Computed values

| Crystal | Symmetry | Theory | Result |
|---|---|---|---|
| HfFe$_{4}$Pd | F$\bar{4}$3m, cubic | PET-OMat-S (machine-learned potential) | min. optical phonon freq. at Γ (imag. as negative) 128.6 cm^-1 |
| V$_{2}$NbGa$_{2}$ | P4/mbm, tetragonal | PET-OMat-S (machine-learned potential) | min. optical phonon freq. at Γ (imag. as negative) 84.82 cm^-1 |
| Bi4STe5 | Cm | MACE-MPA-0+D3(BJ) (machine-learned potential) | min. optical phonon freq. at Γ (imag. as negative) 36.11 cm^-1 |
| RbIBr6 | R-3m | PBEsol | min. optical phonon freq. at Γ (imag. as negative) -39.94 cm^-1; threshold energy for strong absorption (10 per micrometer) 0.690 eV; refractive index n (λ = 589 nm) 1.097; refractive index n (λ = 193 nm) 1.930; k (193 nm) 0.205 |
| Co$_{7}$Au$_{2}$ | P$\bar{3}$1m, trigonal | PBEsol | min. optical phonon freq. at Γ (imag. as negative) 79.76 cm^-1 |
| C$_{9}$H$_{8}$INO$_{2}$S | P$\bar{1}$, triclinic | PET-MAD-S 1.6+D3(BJ) (machine-learned potential) | min. optical phonon freq. at Γ (imag. as negative) 35.83 cm^-1 |
| CS$_{14}$ | R$\bar{3}$m, rhombohedral | MACE-MPA-0+D3(BJ) (machine-learned potential) | min. optical phonon freq. at Γ (imag. as negative) 27.73 cm^-1 |
| Ca2InSbO6 | R3 | PBEsol | min. optical phonon freq. at Γ (imag. as negative) 160.8 cm^-1; average electronic part of the relative permittivity 4.267; n$_{avg}$ (long-wavelength limit, mean over directions) 2.066; birefringence (n$_{e}$ − n$_{o}$) -0.024 |